Mg6Si2N (space group Fm-3m, cubic) was studied in BLYP (remark: doubtful: it includes the strain energy of another functional's geometry), where its heat of formation equals -0.27 eV/atom. Ba3Al2Zn (space group P4/mmm, tetragonal) was studied in HISS+SOC, where its DOS near E_F (about ±0.2 eV) equals 0.644 states/eV per atom. Within DFT-PBEsol, MgAgInAl (space group Cm, monoclinic) is found to have a room-temperature resistivity of 8.4 micro-ohm cm. Within DFT (LDA), HfTiMoPt (space group P4mm) is found to have a heat of formation of -0.64 eV/atom. Ti2MoAl3 (space group Cmmm) was studied in PET-MAD-S 1.6 (machine-learned potential), where its heat of formation equals -0.38 eV/atom. Within MACE-MPA-0 (machine-learned potential), CsAsS2 (space group R-3m, rhombohedral) (remark: without LO-TO splitting) is found to have a maximum zone-center phonon frequency (no LO-TO splitting) of 254 cm-1. Within rVV10, NbTe2IBr (space group P-1, triclinic) is found to have a DOS near E_F (about ±0.2 eV) of 0.229 states/eV per atom, a Hill shear modulus of 10.16 GPa, a VRH-averaged elastic modulus E of 26.57 GPa and a ν (Hill average) of 0.307. Within DFT-PBEsol, TiNi2 (space group Cmcm, orthorhombic) is found to have a volume per atom of 11.9 Å^3/atom.